Computed values

r²SCAN predicts that TiCrMnIr (space group F-43m) has a net magnetic moment of 0.50 μB/atom.
r²SCAN gives Rb5GdCr4O16 (space group P2/m) a hole mass (along b) of 8.2 m_e and a hole mass (along a) of 11 m_e.